[DFT-r2SCAN] Sc3Ru4Sb (space group R-3m): bulk modulus K = 170 GPa